First-principles data

Compound  Space group  System  Theory  Remark  Result
bixbyite indium(III) oxide  #206  Mo(In)–H(i) pair, In site, CN = 6 (O), d_avg = 2.19 Å, M = 1 μB (q = +3), 2 μB (q = +2)  HISS  the pair isn't bound at some charges; such values missed their lab check  E_opt (vertical), electron photoionization to the conduction band from charge +2 2.46 eV
monoclinic gallium(III) oxide  -  Ca(Ga)–V(O) pair, CN(Ga site) = 4 O at 1.84 Å on average, CN(O site) = 3 Ga at 1.91 Å on average, total moment 1 μ_B in the +2 charge state and 0 μ_B in the +1 charge state, using the metastable structure of the +1 charge state  DFT-HSE06  the host also self-traps holes; such energies were too low in their lab check  vertical optical transition energy for hole ionization at q = +2 1.91 eV
4H-silicon carbide  -  Si(C)–F(i) pair, at a hexagonal (h) C lattice site, total spin moment 0 μB in the +1 charge state and 1 μB in the 0 charge state, a metastable rather than ground state in the +1 charge state  HISS  one charge is never the lowest (negative U); such values missed their lab check  E_opt (vertical), electron photoionization to the conduction band from charge 0 3.24 eV; vertical emission energy for radiative capture of a hole by the defect in charge state 0 0.44 eV
IGZO (InGaZnO4)  #10  Al(Zn)–O(i) pair, no cation disorder, net spin moment per supercell 1 μB in charge state 0 and 0 μB in charge state -1  DFT-r2SCAN  one charge is never the lowest (negative U); such energies were too low in their lab check  E_opt (vertical), electron photoionization to the conduction band from charge -1 1.73 eV; vertical emission energy for radiative capture of a hole by the defect in charge state -1 0.06 eV